First-principles data

- monoclinic Ba3PaPu2O9 [C2/m, monoclinic]: r2SCAN sizes of spin moments (with spin-orbit coupling, Pu) 3.70 μB
- monoclinic Cs2Rh2NpS6 [C2/m, monoclinic]: r2SCAN+rVV10 sizes of spin moments (with spin-orbit coupling, Np) 2.72 μB